Mg on the Al sublattice at the Σ5 (310)[001] symmetric tilt GB of Cu3Au-type Al3Sc, solute swapped for an Al atom 2.2 Å from the plane of the boundary, one per 1.06 nm² of boundary area by r2SCAN (remark: not checked against measurements) => segregation energy from a substitutional site in bulk Al3Sc (negative if bound) -0.06 eV